DFT results

InGaTe<sub>2</sub> (#23), at 0.5 gigapascals; r2SCAN+rVV10; atomic volume 29.4 Å3/atom
AgC<sub>5</sub>N<sub>6</sub>H<sub>3</sub> (#14), +2.4% axial strain along [001] at fixed cross-section; PBEsol; total energy per atom referenced to zero strain 0.931 meV atom⁻¹; uniaxial stress (+ tensile, − compressive) 1.033 GPa
NaPbMnH6 (F-43m); WC; bulk modulus B<sub>0</sub> 38 GPa
SbH<sub>4</sub>Br (#129); HSE06+D3; conduction-band effective mass 0.47 m0
In<sub>3</sub>PAs<sub>2</sub> (#164); r2SCAN; heat of formation -0.13 eV atom⁻¹
NaGeP (#186); PET-MAD-S 1.6 (machine-learned potential); lowest Γ-point phonon frequency excluding acoustic modes (imaginary reported as negative) 52.32 cm⁻¹
Sn<sub>5</sub>Ge<sub>2</sub>Si<sub>3</sub> (#44); MACE-MPA-0 (machine-learned potential) (remark: without LO-TO splitting); maximum zone-center phonon frequency (no LO-TO splitting) 353 cm⁻¹
RaCr<sub>2</sub>Bi<sub>2</sub> (#139), at 1 gigapascals; PBEsol; atomic volume 27.5 Å3/atom